Simulation summary

According to HSE06+D3(BJ)-ATM, orthorhombic SnSiGe2O8 (Immm, #71) (remark: doubtful: it includes the strain energy of another functional's geometry) has an E_mix (ref. SnGeO4 and SiGeO4, both Cmmm) of 40.38 meV per atom.